{"compound": "Ba₂CaMnSe₄", "space_group": "Cmc2₁, orthorhombic", "method": "r²SCAN", "highest magnetic moment on any atom [Bohr magnetons]": 4.18, "μ_0M_s [T]": 0.00, "min(E_non-FM) − EFM [meV per magnetic atom]": -36}
{"compound": "BaReO3", "space_group": "Pm-3m", "system": "(110) surface", "method": "r²SCAN", "remark": "may be polar", "surface energy σ [J m-2]": 1.80}
{"compound": "Sr₅CoP₄", "space_group": "P1̄, triclinic", "method": "r²SCAN", "enthalpy of formation [eV/atom]": -1.08}
{"compound": "Y₂MoN₄", "space_group": "I4/mmm, tetragonal", "method": "r²SCAN", "ρ [g cm⁻³]": 6.03, "E_hull (compound itself excluded from the hull) [meV per atom]": 176, "atomization energy per atom [eV/atom]": 5.90, "DOS at the Fermi level [per eV per atom]": 0.12}
{"compound": "Mg₃NiSb", "space_group": "R3m, rhombohedral", "method": "r²SCAN+rVV10", "ρ [g cm⁻³]": 3.95, "E_hull (compound itself excluded from the hull) [meV per atom]": 58, "atomization energy per atom [eV/atom]": 2.87, "DOS at the Fermi level [per eV per atom]": 0.31}
{"compound": "Sr5C2Te", "space_group": "P-6m2", "method": "r²SCAN", "remark": "the magnetic order is undecided", "net spin moment [Bohr magnetons per atom]": 0.12}
{"compound": "TiFeAl2", "space_group": "I4/mmm", "system": "(112) surface", "method": "r²SCAN", "work function Φ [eV]": 4.45}
{"compound": "SrFeAlTiN2", "space_group": "P21/m", "method": "PBEsol", "enthalpy of formation [eV/atom]": -0.96}
{"compound": "Ga6AlAs7", "space_group": "R3", "method": "r²SCAN", "enthalpy of formation [eV/atom]": -0.48}
{"compound": "Ga₂SiTe", "space_group": "I4̄2d, tetragonal", "method": "r²SCAN+rVV10", "net spin moment [Bohr magnetons per atom]": 0.00}
{"compound": "MnRhGa₂", "space_group": "P4/mmm, tetragonal", "method": "r²SCAN", "net spin moment [Bohr magnetons per atom]": 0.70}
{"compound": "ScMn₂Ga₂", "space_group": "I4/mmm, tetragonal", "method": "r²SCAN", "net spin moment [Bohr magnetons per atom]": 0.00}